formula & symmetry & system & functional & E_surf [J/m²] \\
\hline
TlAlGeSiO6 & I41/a & (110) surface & r²SCAN & 1.19 \\
GaBaC₃ & No. 191 & (0001) facet & r²SCAN & 0.51 \\
ZnCdSbAs & No. 14 & (010) facet & r²SCAN & 0.42 \\
Al₂Pt₅O₄ & No. 160 & (011̄2) facet & r²SCAN & 1.69 \\